Simulation summary

transition state of sulfur in-diffusion at the silicon-terminated Mo₃Si(110) surface, 1.5 S atoms/nm², between its most stable site up to 2.15 Å deep and that 2.15 to 4.3 Å deep by rev-vdW-DF2 -> lower transverse-mode frequency of sulfur in the rigid-lattice approximation 355 1/cm, larger of the two sulfur normal-mode frequencies transverse to the reaction path with the host immobilized 563 1/cm
clean (2 × 1) Si(001) surface, band of the Ge-H stretch of GeH2 bonded to Ge (the lower in wavenumber of 2 such; one mode per cell) at the reacting site after the step Ge2H6(g) → Ge2H5* + H* (at the two atoms of one dimer (bare Si and bare Ge)), 2.4 nm² cell by rev-vdW-DF2 (remark: not checked against measurements; the product may have lower forms) -> surface-normal component of the infrared intensity per cell 8.5 km/mol
bare α-Al2O3(0001), C atom (bonded to 3 H and F) of intact adsorbed CH3F, coverage 0.73 per nm² by PBEsol ΔSCF on r2SCAN+rVV10 geometries (remark: its lab check passed, but had no case like this; less sure, as electrons probably drifted into a level that the hole pulls down) -> BE(C 1s) relative to E_vac of the surface prior to adsorption (single-line experimental calibration) 293.21 eV
wz-AlN:Sr,Ge with 25% Sr and 25% Ge as percentages of all cation sites, stress-free, one quasi-random Al24Sr12Ge12N48 cell by r2SCAN+rVV10 (remark: this method missed its lab check) -> piezoelectric coupling coefficient kt^2 1.8 %
Ta(NMe2)5 adsorbed on bare GaAs(110), coverage 0.74 per nm², intact by rev-vdW-DF2//r2SCAN+rVV10 (remark: the same calculation in r2SCAN+rVV10 missed its lab check) -> E_ads (negative for stable adsorption) -0.95 eV
Zr₂Al₂O₇ in the amorphous state, reaction Zr-O + H2 → Zr-H + H-O of one molecule with one Zr-O bond, at one 2.23 Å bond picked for a low transition state, with the attacked Zr bonded to 7 O, and the leaving O to 3 Zr at angles of 87° and 146° to the bond, with the molecule beside it, before it reacts by r2SCAN+rVV10 (remark: a learned potential made the glass; other bonds change too) -> net atomic charge on the attacked Zr (Bader) 2.62 e, Bader charge of the leaving oxygen -1.29 e, Bader charge of the molecule's attacking hydrogen -0.02 e, transferred-H Bader charge -0.01 e
baddeleyite-type HfO₂, V_{O}-Sr_{Hf} associate, charge +1, spin 1/2, on the O site with 3 Hf at a mean 2.08 Å, about C1 symmetry, nucleus: Hf with 7 O at 2.04 to 2.26 Å, 2.21 Å from the atom with the most spin by DD-PBE0 on HSE06 geometries (remark: this charge is never the stable one; the isotropic part lacks core polarization) -> A_iso(¹⁷⁷Hf) -12.6 MHz, ¹⁷⁷Hf anisotropic hyperfine parameter b (A∥ = a + 2b) 0.35 MHz
gaseous Se(NEtMe)2, name: bis(ethylmethylamido)selenium by G0W0@ωB97X-D3(BJ)//ωB97X-D3(BJ) -> binding energy of the occupied level numbered 1 from the HOMO, degenerate sets counted once 8.2 eV, binding energy of the occupied level numbered 2 from the HOMO, degenerate sets counted once 8.4 eV, binding energy of the occupied level numbered 3 from the HOMO, degenerate sets counted once 9.4 eV, binding energy of the occupied level numbered 4 from the HOMO, degenerate sets counted once 11.2 eV, binding energy of the occupied level numbered 5 from the HOMO, degenerate sets counted once 12.3 eV, binding energy of the occupied level numbered 6 from the HOMO, degenerate sets counted once 12.6 eV
the reaction Rh(CH2CHCH2)(CO)2* → Rh(CH2CHCH2)(CO)* + CO* on Al/Rh-terminated RhAl(110) precovered with 15.8 Rh per nm², 1.01 nm² cell by r2SCAN+rVV10//rev-vdW-DF2 (remark: the same calculation in rev-vdW-DF2 missed its lab check on clean surfaces' barriers) -> transition-state energy relative to the gas-phase reactant -4.07 eV, change in transition-state energy from the clean surface, with both energies relative to the gas -1.01 eV
Si₂CN₄ (Aea2), Ag_{C} by DFT (r2SCAN) -> nearest-neighbour Ag–N distance, charge state +1 1.98 angstrom, displacement of Ag from the lattice site in charge state +1 1.34 angstrom, nearest-neighbour Ag–N distance, charge state -1 1.88 angstrom, displacement of Ag from the lattice site in charge state -1 0.73 angstrom, nearest-neighbour Ag–N distance, charge state -2 1.98 angstrom, displacement of Ag from the lattice site in charge state -2 0.80 angstrom
fluorite CaF₂, Hᵢ, net spin 0 μB at charge +1 and 1 μB at charge 0 by DFT (r2SCAN) (remark: one charge is never the lowest (negative U); one vibration describes it poorly; such values missed their lab check) -> SHR in charge state +1, from the geometry of charge state 0 80, ħΩ (charge +1, +1/0 configuration coordinate) 69 meV, ħΩ (charge 0, +1/0 configuration coordinate) 41 meV
OH-covered a-Ta₂O₅ with 4.7 OH nm⁻², reaction O-Ti(NMe2)3* + H2O → O-Ti(NMe2)2(OH)* + HNMe2 (co-reactant's ligand exchange; following O-H* + Ti(NMe2)4 → O-Ti(NMe2)3* + HNMe2; the grafted Ti is bonded to two O and one OH of the surface), 1.27 nm² cell by HSE06-D3(BJ)//r2SCAN+rVV10 (remark: r2SCAN+rVV10 missed its lab check on barriers; a barrierless path may exist; a higher saddle may lie on the way; a lower path may exist; one patch of a glass that a learned potential made; other bonds change too) -> activation energy with respect to the adsorbed reactant 0.40 eV, transition-state energy relative to the separated reactants -0.43 eV, activation energy of the reverse reaction starting from the adsorbed products 0.61 eV